DFT results

Formula & Space group & Case & Functional & Remark & Result \\
\hline
gas-phase insertion reaction of SiF$_2$ with B(CH$_3$)$_3$ giving CH$_3$B(CH$_3$)SiF$_2$CH$_3$ & - & - & PW6B95-D3(BJ)//ωB97X-D3(BJ) & - & molar reaction enthalpy Δ$_r$H at T = 298 K -113.9 kJ mol⁻¹ \\
zinc-blende GaAs & F-43m & Fe on Ga's site, net spin 5 μB at charge 0 and 4 μB at charge -1 & HISS & such values missed their lab check & vertical transition energy for radiative electron capture, initial charge state 0 1.46 eV; vertical photoionisation energy for electron release from charge state -1 1.65 eV; vertical emission energy for radiative hole capture at charge state -1 0.07 eV; E$_{opt}$ (vertical), hole photoionization to the valence band from charge 0 0.26 eV \\
C on O's site near the interface of amorphous Al2O3 on amorphous InGaZnO4 & - & 3.5 Å into the amorphous InGaZnO4 from interface 2 & HISS & one site in one model; shallow levels aren't counted; a nearby site is lower; a lower state of another sort isn't counted; includes a wider rearrangement of the stack & equilibrium charge state for E$_F$ = E$_{VBM}$ of a-InGaZnO$_4$ 6 e; stable charge state at the CBM of amorphous InGaZnO$_4$ 4 e \\
CO on Si-terminated tetragonal WSi$_2$(112) in the presence of preadsorbed oxygen (12.9 × 10¹⁴ atoms/cm²) & - & in-plane cell area 1.24 nm² & optB88-vdW//rev-vdW-DF2 & the same calculation in rev-vdW-DF2 missed its lab check on clean surfaces; the surface itself rearranges; may include a further rebuilding of the surface & ΔE$_{ads}$ (negative for stable adsorption) -1.06 eV; adsorption energy relative to that on the clean surface (positive = destabilized) -0.23 eV \\